Calculated properties

When an ordered monolayer of the carboxylic acid C19H38O2 (R-COOH → RCOO* + ½ H2, R = octadecyl) on bare Pd(111) is calculated with optB88-vdW on rev-vdW-DF2 geometries (remark: not checked against measurements; r2SCAN+rVV10's magnetism here may be an artefact; a small difference, which magnifies errors), the reaction energy ΔEr per molecule inserted into the monolayer (from 3.81 to 4.36 molecules/nm², negative if downhill) is -2.6 eV and the reaction energy ΔEr per molecule inserted into the monolayer (from 4.36 to 5.09 molecules/nm², negative if downhill) is -1.5 eV.
We ran GGA-PBEsol on Ni3Al (Pm-3m) (L12 structure, in shear on (111) along [1-10], other stresses relaxed) and found that its bond distance r_Ni–Al (bond with the largest elongation, shear strain 16.2%) is 2.682 Å, its bond distance r_Ni–Al (bond with the largest elongation, shear strain 17.5%) is 2.701 Å, its bond distance r_Ni–Al (bond with the largest elongation, shear strain 19.2%) is 2.727 Å and its bond distance r_Ni–Al (bond with the largest elongation, shear strain 21%) is 2.754 Å.
When the carbon–magnesium complex (CSi–MgSi) in 4H-SiC (ground-state structure at each charge state q) is calculated with HSE06 (remark: the spin is unsure; its two charges lie on unlike sites or axes; not checked against measurements), the (0/-1) charge transition level above the VBM at -1.5% hydrostatic volume change is 0.679 eV, the (0/-1) charge transition level above the VBM at +1.5% hydrostatic volume change is 0.906 eV, the (0/-1) charge transition level above the VBM at -2% biaxial strain in the (001) plane is 0.414 eV, the (0/-1) charge transition level above the VBM at +2% biaxial strain in the (001) plane is 1.067 eV, the thermodynamic transition level (0/-1) relative to the valence band maximum, uniaxial stress along [100] giving -1% strain, energetically preferred orientation is 0.744 eV and the thermodynamic transition level (0/-1) relative to the valence band maximum, uniaxial stress along [100] giving +1% strain, energetically preferred orientation is 0.867 eV.
We ran r²SCAN+rVV10 on a surface Si atom (bonded to 3 Si and 4 Ti, and to O of the adsorbate; level with the adsorbate-free surface's top heavy atom) beside intact adsorbed SO2 on clean C54 TiSi2(001) surface (adsorbate coverage of 0.64 per nm²) (remark: the thin slab distorts; the surface is metastable, as it has a lower form; at best metastable, as a reacted form is lower) and found that its min. Si-Si bond distance is 2.49 Å, its longest Si–Si bond length is 2.60 Å, its Si-Ti bond length (min) is 2.59 Å, its maximum Si–Ti bond length is 2.98 Å and its surface–adsorbate Si–O bond length is 1.88 Å.
We ran PBEsol on rescaled r²SCAN geometries on a freestanding 0.76-nm-thick (111)-oriented thin film of Co1 Si1 (No. 198) (12 atomic layers, inequivalent faces, top face Co-terminated and cut 0.71 Å above the next Si layer, with an ordered N overlayer of 3 atoms/nm² on the top face) (remark: this method missed its lab check on elements' work functions) and found that its average work function of the top and bottom surfaces is 5.21 eV.
When atomic N adsorbed on GaN(10-10), with one NH2 on each top Ga and one H on each top N (coverage 1.01 per nm², reacted: N2H2 (with NH2 from the surface, on Ga)) is calculated with rev-vdW-DF2//r²SCAN+rVV10 (remark: not checked against measurements; other products may be lower), the E_ads for reactive adsorption from the gas phase (negative if exothermic) is -2.94 eV.
When the etch step (*Ge)3GeF + H2O(g) → (*Ge)3Ge(OH) + HF(g) (H2O replacing F) on Ge(111) with one F bonded to every outermost Ge atom (simulation cell with a 1.25 nm² cross-section parallel to the surface) is calculated with ωB97M-V//r²SCAN+rVV10 with a CCSD(T) cluster correction (remark: r2SCAN+rVV10 missed its lab check on barriers), the ΔE‡ relative to the adsorbed state is 0.81 eV, the ETS relative to the separated reactants is 0.27 eV, the reverse barrier height referenced to the adsorbed products is 0.60 eV and the highest overall barrier between any state and a later state, with the desorption step counted is 0.81 eV.
We ran RPBE on r²SCAN geometries on interstitial copper diffusion in Ni2 Si1 (No. 62) (cell setting with b < a < c) (remark: not checked against measurements) and found that its migration barrier Em (∥ [010]) is 0.35 eV, its 3D migration barrier is 0.50 eV and its formation energy of the highest transition state for Cu migration, referenced to bulk Cu is 3.76 eV.
When a germanium–oxygen divacancy (VGe–VO) in alpha-quartz GeO2 (No. 152) (charge -2, atom: Ge with 5 O at 1.81 to 1.93 Å, 2.2 Å from the defect) is calculated with r²SCAN, the ground-state Bader charge of Ge is 2.56 e and the Ge Bader charge variation ΔQ with respect to the perfect lattice is 0.04 e.
When the etch step *In + *AsH2 + HF(g) → *In-F + AsH3(g) (HF turning AsH2 into AsH3; once the site has reacted with 2 HF) on unpassivated InAs(110) surface (computational cell spanning 1.57 nm² in the surface plane) is calculated with rev-vdW-DF2//r²SCAN+rVV10 (remark: not checked against measurements), the energy of adsorption before reaction (negative = favourable) is -0.59 eV, the relative energy of the separated products (separated reactants = 0) is 0.45 eV, the ΔE on going from isolated reactants to isolated products at the preferred site among those tested is 0.33 eV, the reaction energy from separated reactants to adsorbed products is -0.33 eV and the desorption energy E_des of the volatile product is 0.78 eV.
We ran r²SCAN ΔSCF on r²SCAN+rVV10 geometries on an O atom (bonded to C) of intact adsorbed tricarbonyl(1,3-cyclohexadiene)ruthenium on clean W(110) (adsorbate coverage of 0.88 per nm²) (remark: its lab check passed, but had no case like this; partly dissociated, with a bond stretched by over 18%; a charge-transfer final state, so the main line may lie higher) and found that its EB(O 1s) (EF = 0, calibrated to one experimental line) is 532.55 eV.
When the aqueous conversion of [Ga(C5H10NO2S)(H2O)4]²⁺ (octahedral, singlet, ligand bound by 1 amine N and 1 carboxyl O) to [Ga(C5H11NO2S)(OH)(H2O)4]²⁺ (octahedral, singlet, ligand bound by 1 carboxyl O, protonated at amine N) (balanced by liquid water; ligand, in any protonation state: L-methioninate) is calculated with LC-ωPBE-D3(BJ)/SMD//B3LYP-D4 with no outer waters (remark: not checked against measurements), the standard Gibbs energy change at 25 °C is 18.3 kJ mol⁻¹.
We ran LC-ωPBE-D3(BJ)/SMD//B3LYP-D4 on acid hydrolysis of the Si–O bond in SiF3-OHf(OH)3 (hafnium silicate cluster model) with H3O⁺ in aqueous solution (1 M etchant, 3 more waters treated explicitly, associative channel) (remark: this method missed its lab check; the metal has fewer neighbors than in many solids, so may react far more easily than its film; the metal may hold too few waters; forms with a further bridge, which can be much lower, were left out) and found that its ΔG‡(25 °C, largest rise from reactants or any earlier minimum) is 41.0 kJ mol⁻¹ and its log10 of the Eyring rate constant per bond (s⁻¹) at 25 °C and 1 M etchant is 5.6.
When the reaction Al(CH3)3* → Al(CH3)2* + CH3* on Al-terminated Al3Ti(110) precovered with 3.6 N(CH3)2 per nm² (1.4 nm² of surface per periodic cell) is calculated with rev-vdW-DF2 (remark: this method missed its lab check on clean surfaces' barriers; the layer rearranges into a higher form than its reference, and a lower one may exist; an adsorbed state may be short-lived; the barrier may be far too high, as the top wasn't joined to the reactant; no saddle, as the path falls straight to the products; further bonds break past the saddle), the peak energy of the proposed pathway relative to the adsorbed products at infinite separation is 1.14 eV.
We ran LAK on r²SCAN geometries on a Ga atom (bonded to 5 O; to 4 O without the defect; 2.76 Å from the defect) at interstitial H (charge -1; as a hydroxyl; nearest metals Zn at 2.3 Å, In at 2.6 Å, Ga at 2.8 Å, In at 2.9 Å and Zn at 3.0 Å) in a-In–Ga–Zn–O with cation ratio In:Ga:Zn = 5:1:3 (remark: such values missed their lab check; a learned potential made the glass; it may ionize in a larger cell; metals trap two of the electrons, and in HSE06 such forms are almost never as stable as charge +1) and found that its C_Q (e²qQ/h) of ⁷¹Ga is 9.7 MHz.
When Al(CH3)Cl* → AlCl* + CH3* on Al-terminated NiAl(100) is calculated with rev-vdW-DF2 (remark: this method missed its lab check), the transition-state energy relative to the adsorbed reactant is 0.45 eV.
When O vacancy near the amorphous Al2O3/amorphous InGa3Zn2O8 interface (2.3 Å into the amorphous InGa3Zn2O8 from interface 2, total charge 0, reaction: the O vacancy + H2 → 2 H on its cations) is calculated with r²SCAN (remark: one path at one site in one model; only one step of a longer route, starting from an intermediate; not checked against measurements), the initial-state energy, EIS, with the lone neutral site and H2 in the gas phase as the energy zero is 0.88 eV and the energy of the transition state with respect to the neutral site plus free H2 is 1.32 eV.
We ran RPBE//rev-vdW-DF2 on the reaction Mo(N(CH3)2)4* → Mo(N(CH3)2)3* + N(CH3)2* on Mo/Si-terminated tetragonal MoSi2(110) (remark: this method puts whole depositions too far uphill) and found that its ΔEr (each adsorbed species calculated separately) is -1.18 eV.
When H at a subsurface interstitial site of FM Ni(111) (7 H* per cell, areal density 14.7 nm⁻², weakest-binding one moved to its minimum-energy site in the first 2.15 Å under the surface, other H* staying adsorbed) is calculated with rev-vdW-DF2, the maximum host-atom displacement induced by all H atoms in the cell is 0.11 Å and the host-lattice strain energy per cell due to all H atoms is 0.17 eV.
When a perovskite CaTiO3 supercell of 8 formula units with 2 Ti replaced by Er and 1 O removed (most favorable arrangement found, cell and ions relaxed, space group P1, referred to pseudo-cubic axes a ≤ b ≤ c) is calculated with LDA (remark: not checked against measurements), the unit cell parameter a is 3.808 Å, the cell parameter along the b axis is 3.812 Å, the lattice parameter c is 3.951 Å, the volume per formula unit is 57.34 Å³, the average cation–anion–cation bond angle between linked octahedra is 147.5 degrees and the greatest deviation of any interaxial angle from 90° is 0.5 degrees.
When an ordered monolayer of the alcohol C8H18O (R-OH → RO* + H*, R = octyl, H* on a surface anion) on unmodified MgO (100) surface (molecular coverage 3.25 nm⁻², 2 per periodic cell) is calculated with rev-vdW-DF2 (remark: protons moved, so the layer isn't quite the equation's product), the number of gauche defects in the tails is 0 per cell, the number of adsorbate–surface bonds averaged over the molecules is 1 per molecule and the average distance from the adsorbate's O to the surface Mg atoms it is bonded to is 2.08 Å.
We ran PBEsol on r²SCAN geometries on substitutional Nb on the Ta site in amorphous Ta4N (average over sites) (remark: not checked against measurements; a learned potential made the glass; sites were chosen for an easy hop of the host's atom) and found that its attractive interaction energy with a neighbouring Ta vacancy (negative if repulsive) is 0.04 eV, its Em into a neighbouring V_Ta is 0.63 eV and its ΔEa vs Ta self-diffusion, vacancy hop (barrier difference − binding) is -0.16 eV.
We ran HSE06-D3(BJ)//r²SCAN+rVV10 on the etch step (*N)2(*NH)SiF + HF(g) + H2O(g) → (*N)2SiF2···*NH2 + H2O(g) (HF adding across the Si-N back bond (to *NH), with H2O as the proton's relay; biaxially strained by +4%) on (0001) surface of β-Si3N4 terminated by NH2 (6.0 nm⁻²) and NH (6.0 nm⁻²) (computational cell spanning 1.62 nm² in the surface plane) (remark: r2SCAN+rVV10 missed its lab check on barriers; the saddle covers only part of the step) and found that its intrinsic activation barrier (referenced to the adsorbed reactants) is 1.38 eV and its maximum energy increase from any state to any later state along the reaction path, counting desorption is 1.39 eV.
We ran TASK on the H interstitial near the amorphous HfO2/monolayer WSe2 interface (amorphous HfO2 layer, 5.3 Å away from interface 1, bonded to 1 oxygen when the charge is +1 and to 3 hafnium when it is -1) (remark: one site in one model; its depth differs with its charge; the same calculation in HSE06 missed its lab check) and found that its CTL (+1/-1) referenced to the VBM of single-layer WSe2 is 1.32 eV.